DFT results

BEEF-vdW run on C34H44 [P-1], at 0.5 GPa (remark: doubtful) finished: harmonic mean of the directional hole effective masses = 7.478 m₀
rMGGAC run on SeS [P1, No. 1] (remark: doubtful) finished: harmonic mean of the directional hole effective masses = 0.843 m₀
PBEsol run on Ge6S3Se2Te [Cm, No. 8], biaxially strained by +2.4% in the (001) plane (remark: doubtful: the gap is so narrow that the bands may be inverted) finished: harmonic mean of the directional hole effective masses = 0.188 m₀
r²SCAN run on Zn4SSe3 [Amm2, No. 38], -1% [010] uniaxial strain finished: harmonic mean of the directional hole effective masses = 0.307 m₀, strain energy = 0.672 meV atom⁻¹, uniaxial normal stress (compression negative) = -0.917 GPa
HSE06+D3(BJ) run on C6H7N3O3 [P2_1/c, No. 14] (remark: doubtful) finished: harmonic mean of the directional hole effective masses = 5.023 m₀
PBEsol+D3 run on Ga2Al4P3Sb3 [P-4m2, No. 115], -3.6% equibiaxial strain in (001), other strain components zero (remark: doubtful: the gap is so narrow that the bands may be inverted) finished: harmonic mean of the directional hole effective masses = 0.209 m₀
r²SCAN+D3(BJ) run on ZnIn2Se4 [R3m, No. 160] finished: harmonic mean of the directional hole effective masses = 0.228 m₀
HSE06+D3(BJ) run on XeC2O4F2 [C2/m, No. 12], at a pressure of 3 GPa (remark: doubtful) finished: harmonic mean of the directional hole effective masses = 3.059 m₀
rVV10 run on NiPtO4 [P-3m1, No. 164], -2% [0001] uniaxial strain (remark: doubtful: the gap is so narrow that the bands may be inverted) finished: harmonic mean of the directional hole effective masses = 2.209 m₀
r²SCAN+D3(BJ) run on C3H6Cl6Si3 [P-1, No. 2], at a pressure of 1 GPa finished: harmonic mean of the directional hole effective masses = 2.708 m₀
PBEsol run on Pb3Zn3Se5Te [P3m1, No. 156] finished: harmonic mean of the directional hole effective masses = 0.636 m₀
N12-SX run on Tl3AgH4 [Imm2, No. 44] (remark: doubtful) finished: harmonic mean of the directional hole effective masses = 0.350 m₀
GLLB-SC run on Pb2Zn2S3Te [Amm2] finished: harmonic mean of the directional hole effective masses = 0.634 m₀
r²SCAN+D4 run on Mg6SeS2Te3 [P31m, No. 157], biaxially strained by +1% in the (0001) plane (remark: doubtful) finished: harmonic mean of the directional hole effective masses = 0.527 m₀
r²SCAN+D3(BJ) run on COTe [R3m, No. 160], at a pressure of 1 GPa finished: harmonic mean of the directional hole effective masses = 1.251 m₀
MS1 run on wurtzite BeO, -3.6% uniaxial deformation along [1-100], cell otherwise fixed finished: harmonic mean of the directional hole effective masses = 1.086 m₀, strain energy = 14.00 meV atom⁻¹, uniaxial normal stress (compression negative) = -17.83 GPa
PBEsol+U run on ZnSiO3 [R3c, No. 161] finished: harmonic mean of the directional hole effective masses = 2.325 m₀
r²SCAN run on BeCdHgS3 [P3m1] finished: harmonic mean of the directional hole effective masses = 0.412 m₀, Hill shear modulus = 17.49 GPa, aggregate Young's modulus Y (VRH) = 48.16 GPa, elastic modulus C11 = 77.60 GPa, elastic modulus C12 = 52.20 GPa
r²SCAN run on alpha-quartz SiO2 [P3221], +4.5% shear strain between [0001] and [11-20] (remark: doubtful) finished: harmonic mean of the directional hole effective masses = 3.485 m₀
HSE06 run on Sr2ZrSnO6 [Pmm2, No. 25] (remark: doubtful) finished: harmonic mean of the directional hole effective masses = 1.143 m₀
r²SCAN run on LiSiNO [Pmmn, No. 59] (remark: doubtful) finished: harmonic mean of the directional hole effective masses = 0.701 m₀
rev-vdW-DF2 run on In4Ga2Se5S [P3m1, No. 156], at a pressure of 4 GPa finished: harmonic mean of the directional hole effective masses = 0.199 m₀
PBEsol run on CsSbSeTe [R3m, No. 160] (remark: doubtful) finished: harmonic mean of the directional hole effective masses = 0.470 m₀
PBEsol run on MgLa2O4 [Cmce, No. 64] finished: harmonic mean of the directional hole effective masses = 1.782 m₀